Simulation summary

Compound  Symmetry  Functional  Calculated energy band gap [eV]  measured
Fe3PbGe2  Cmmm  r2SCAN meta-GGA  0.0  -
RuSbS  P2_1/c  HSE06 hybrid DFT  1.6  -
IrVI6  P-31m  HSE06 hybrid DFT  1.8  -
Cd2SnSiP4  I-4  DD-r2SCANH with spin-orbit coupling  2.1  -
ZrTaN3  Ibca  r2SCAN meta-GGA  1.4  -
ScAsTe  Pnma  vdW-DF-cx  0.1  -
Cd3BeS4  I-42m  HSE06 hybrid DFT  2.7  -
antifluorite magnesium germanide  Fm-3m  QSGW  0.8  band gap 0.57 eV (CaF2 type, indirect, optical)
K2SnAs2Se6  P-3  HSE06 hybrid DFT  1.4  -
Co8Pt3  I4/mmm  r2SCAN meta-GGA  0.0  -
bromellite (beryllium oxide)  -  HSE06 hybrid DFT  9.6  band gap 10.6 eV
Ag4Bi2O5  Pnna  GW (G0W0 from HSE06)  3.1  -
Ti5Rh  Cmcm  r2SCAN meta-GGA  0.0  -
K2Ca3Br8  C2/m  GW (G0W0 from r2SCAN)  7.6  -
AgBi5S8  C2/m  HSE06 hybrid DFT  0.9  -
α-copper metavanadate  P-1  HSE06 hybrid DFT  3.2  -
aragonite-type lanthanum borate  -  DD-r2SCANH with spin-orbit coupling  8.1  -
CsBaI3  Pnma  HSE06 hybrid DFT  4.7  -
Sr2PtO3  Immm  r2SCAN meta-GGA  0.7  -
Au2ZnGa2  P-3m1  r2SCAN meta-GGA  0.0  -
BaRu2O6  P-31m  r2SCAN meta-GGA  0.9  -
Ag2Ga2Te3S  C2  DD-RSH-CAM with spin-orbit coupling  1.5  -
RbTl2GeS3  C2/m  HSE06 hybrid DFT  2.2  -
InGa7O12  P-1  r2SCANh  3.8  -